Within spin-polarised G0W0 from HSE06 (with r2SCAN+U's spin-orbit coupling added), GeVO4 (I4_1md) is found to have a splitting of the conduction edge between the spins by G0W0 from HSE06 with spin-orbit coupling of 0.00 eV, a band gap by G0W0 from HSE06 with spin-orbit coupling of 3.12 eV and a margin from the conduction edge up to the lowest empty d level by G0W0 from HSE06 with spin-orbit coupling of 0.00 eV.